DFT results

1. hydroxylated rutile SnO2(110), with 4.7 terminal OH and 4.7 bridging OH per nm², HfCl4 adsorbed, 1.29 nm² cell, gas at 10 Pa: transition-state theory on optB88-vdW//r²SCAN+rVV10 (remark: not checked against measurements; sensitive to the slab's thickness) log10 of the equilibrium fractional coverage of the molecular (non-dissociated) precursor state at 250 °C, ignoring its reactions 0.0
2. clean amorphous Al₂O₃, reaction Ru(tmm)(CO)3 → Ru(tmm)(CO)2* + CO (Ru(tmm)(CO)3 = tricarbonyl(trimethylenemethane)ruthenium) at a full inhibitor layer of (dimethylamino)trimethylsilane (bound by SiMe3(NMe2) → SiC4H12N* + CH3*; 0.9 per nm²), 1.11 nm² periodic slab model: ωB97M-V//r²SCAN+rVV10 (remark: not checked against measurements; one patch of a glass that a learned potential made) reaction energy to the adsorbed products, relative to the separated reactants 0.22 eV
3. amorphous HfO₂ at an OH density of 6.7 per nm² on which Ru(cymene)(chd) has bound as O-Ru(cymene)(chd·H)* by taking H from a surface O-H*, reaction Ru(cymene)(chd·H)* + H2 → RuH(cymene)* + chd·H2, 1.19 nm² supercell, gas pressure 10 Pa: transition-state theory on HSE06-D3(BJ)//r²SCAN+rVV10 (remark: not checked against measurements; a lower path may exist; an unconfirmed saddle; one patch of a glass that a learned potential made; with estimated vibrations) activation energy for reaction out of the adsorbed state from the Arrhenius equation at 250 °C 1.28 eV, base-10 logarithm of the unimolecular rate constant from the adsorbed state in s⁻¹ at 250 °C 0.2, log10 of the reverse rate constant in s⁻¹ at 250 °C 12.8, log10 γ (γ = reaction probability per collision) at 250 °C -12.7
4. clean Ru(0001), reaction Ru(tmm)(CO)3 → Ru(tmm)(CO)2* + CO* (Ru(tmm)(CO)3 = tricarbonyl(trimethylenemethane)ruthenium) at a full inhibitor layer of 1,3-diisopropylimidazol-2-ylidene (bound by IiPr → C9H15N2* + ½ H2; 1.9 per nm²), less one molecule per cell,, 1.57 nm² periodic slab model: rev-vdW-DF2//r²SCAN+rVV10 (remark: not checked against measurements; a higher saddle may lie on the way) ΔETS (vs. separated reactants) -3.29 eV, activation energy from the adsorbed state 0.05 eV, ΔETS = ETS(with inhibitor) − ETS(without inhibitor), best site on each surface 0.04 eV
5. hydroxylated m-ZrO₂(1̄11) with 4.5 bridging OH/nm², reaction O-H* + MoO2(acac)2 → O-MoO(OH)(acac)2* (MoO2(acac)2 = bis(acetylacetonato)dioxomolybdenum), 1.33 nm² periodic slab model: rev-vdW-DF2//r²SCAN+rVV10 (remark: r2SCAN+rVV10 missed its lab check on barriers; crowded by its periodic images; includes a rearrangement of the surface) activation energy from the adsorbed state 1.30 eV
6. NH₂/H-terminated Si(100)-(2×1) (one of each per dimer, all NH₂ on the same side of the dimer row), reaction [C4H9S]* + Hf(NMe2)4 → NMe2* + [C4H9S]Hf(NMe2)3 (Hf(NMe2)4 = tetrakis(dimethylamido)hafnium) at a full inhibitor layer of butanethiol (bound by BuSH + NH2* → C4H9S* + NH3; 3.4 per nm²), 1.18 nm² supercell, gas pressure 10 Pa: transition-state theory on r²SCAN+rVV10 (remark: not checked against measurements; with estimated vibrations) lg(r_net / s⁻¹) per site, competing pathways excluded, T = 150 °C -24.6, lg(r_net / s⁻¹) per site, competing pathways excluded, T = 250 °C -20.9, lg(r_net / s⁻¹) per site, competing pathways excluded, T = 350 °C -18.4
7. bare TiN(100) surface, reaction [C7H8N]* + MoO2Cl2 → Cl* + [C7H8N]MoO2Cl at a full inhibitor layer of p-toluidine (bound by toluidine → C7H8N* + ½ H2; 5.6 per nm²), less one molecule per cell,, 1.78 nm² periodic slab model: rev-vdW-DF2//r²SCAN+rVV10 (remark: not checked against measurements) reaction energy from the separated reactants to the separated products -0.12 eV
8. clean Cu(100), MoCl5 adsorbed on a full inhibitor layer of butanethiol (bound by BuSH → C4H9S* + ½ H2; 5.9 per nm²), less one molecule per cell,, 1.01 nm² periodic slab model: transition-state theory on optB88-vdW//r²SCAN+rVV10 (remark: not checked against measurements; it binds more strongly between the inhibitors; the adsorbed precursor is ionized, so this holds only at about one per cell; the reference layer relaxed to a lower form; with estimated vibrations) Arrhenius activation energy of molecular desorption at 400 °C 1.66 eV, lg(k_des/s⁻¹), molecular desorption, T = 250 °C 0.9, lg(k_des/s⁻¹), molecular desorption, T = 400 °C 4.4, lg(k_des/s⁻¹), molecular desorption, T = 550 °C 6.7
9. amorphous-like RuO₂ layer on Ru(0001) with 3.8 surface OH per nm² (modelling Ru's native oxide), tetrakis(ethylmethylamido)hafnium adsorbed, 1.57 nm² supercell, gas pressure 10 Pa: transition-state theory on rev-vdW-DF2//r²SCAN+rVV10 (remark: not checked against measurements; a lower, reacted state exists; includes a change of the surface's moments; includes a rearrangement of the surface; its electronic state is in doubt; one patch of a glass that a learned potential made) log10 of the equilibrium fractional coverage of the molecular (non-dissociated) precursor state at 250 °C, ignoring its reactions -0.2
10. clean W(110), reaction Hf(NMe2)4 → C8H23HfN4* + H* (by C-H scission; Hf(NMe2)4 = tetrakis(dimethylamido)hafnium) at a full inhibitor layer of aniline (bound by aniline → C6H6N* + ½ H2; 2.7 per nm²), 1.48 nm² periodic slab model: rev-vdW-DF2//r²SCAN+rVV10 (remark: not checked against measurements; the inhibitors move aside, over an unknown barrier) reaction energy to the adsorbed products, relative to the separated reactants -0.47 eV
11. bare TiC(100) surface, reaction HfCp(NMe2)3 → Hf(NMe2)3* + C5H5* (HfCp(NMe2)3 = (cyclopentadienyl)tris(dimethylamido)hafnium), 1.21 nm² periodic slab model: optB88-vdW//r²SCAN+rVV10 (remark: r2SCAN+rVV10 missed its lab check on barriers; a higher saddle may lie on the way; a structure isn't fully relaxed; the saddle covers only part of the step) activation energy from the adsorbed state 1.04 eV, ΔETS (vs. separated reactants) -0.57 eV
12. wurtzite CoO(0001) with 5.7 bridging OH per nm² (a model of cobalt's native oxide), reaction MoO2Br2 → MoO2Br* + Br* (with one of the surface's O pulled off it and onto the Mo in the product's settled form), 1.40 nm² cell: r²SCAN+rVV10 (remark: an unconfirmed saddle) partial charge of the reacting Co atom at the transition state from Bader analysis 1.29 e, partial charge of the reacting O atom at the transition state from Bader analysis -1.19 e, partial charge of the reacting Mo atom at the transition state from Bader analysis 2.47 e, partial charge of the reacting Br atom at the transition state from Bader analysis -0.61 e
13. non-crystalline SiO₂ with 4.1 surface OH groups per square nanometer, reaction O-H* + Mo(MeCp)(CO)2(NO) → O-Mo(CO)2(NO)* + MeCpH (Mo(MeCp)(CO)2(NO) = dicarbonyl(methylcyclopentadienyl)(nitrosyl)molybdenum) at a full inhibitor layer of bis(dimethylamino)dimethylsilane (bound by SiMe2(NMe2)2 + H* → SiC4H12N* + C2H7N; 2.1 per nm²), less one molecule per cell,, 1.45 nm² periodic slab model: rev-vdW-DF2//r²SCAN+rVV10 (remark: not checked against measurements; a higher saddle may lie on the way; an unconfirmed saddle; one patch of a glass that a learned potential made; the reference layer relaxed to a lower form; the slab has a lower form) ΔETS (vs. separated reactants) 1.17 eV, activation energy from the adsorbed state 1.82 eV, ΔETS = ETS(with inhibitor) − ETS(without inhibitor), best site on each surface 0.39 eV
14. bare NiSi(010) slab cut from the Pnma cell with b as its shortest edge, reaction Ru(EtCp)2 → Ru(EtCp)* + EtCp* (Ru(EtCp)2 = bis(ethylcyclopentadienyl)ruthenium) at a full inhibitor layer of butanethiol (bound by BuSH → C4H9S* + H*; 4.4 per nm²), 1.13 nm² periodic slab model: optB88-vdW//r²SCAN+rVV10 (remark: not checked against measurements; a structure isn't fully relaxed; a surface atom is drawn up, over an unknown barrier; from a constrained structure, not a true saddle; other bonds change too; the inhibitors move aside, over an unknown barrier; the slab has a lower form) ΔETS (vs. separated reactants) 5.23 eV, activation energy from the adsorbed state 6.29 eV, ΔETS = ETS(with inhibitor) − ETS(without inhibitor), best site on each surface 6.85 eV
15. bare NiAl(110) surface, bis(ethylcyclopentadienyl)ruthenium adsorbed, 0.92 nm² periodic slab model: optB88-vdW//r²SCAN+rVV10 (remark: not checked against measurements; crowded by its periodic images) molecular ΔE_ads (negative for binding) -1.09 eV
16. a-Si₃N₄ with an areal density of 4.3 per nm² for NH₂ and 4.3 per nm² for NH, reaction C8H18O3P* + H2 → OctPO3H2 + H* at a full inhibitor layer of octylphosphonic acid (bound by OctPO3H2 + NH2* → PC8H18O3* + NH3; 4.3 per nm²), 1.16 nm² supercell, gas pressure 10 Pa: transition-state theory on optB88-vdW//r²SCAN+rVV10 (remark: r2SCAN+rVV10 missed its lab check on layers' densities and losses; its edge-sharing tetrahedra may be unusually reactive; one patch of a glass that a learned potential made; the slab has a lower form) lg(r_net / s⁻¹) per site, competing pathways excluded, T = 150 °C -33.5, lg(r_net / s⁻¹) per site, competing pathways excluded, T = 250 °C -24.9, lg(r_net / s⁻¹) per site, competing pathways excluded, T = 350 °C -19.1, lg(r_net / s⁻¹) per site, competing pathways excluded, T = 450 °C -15.1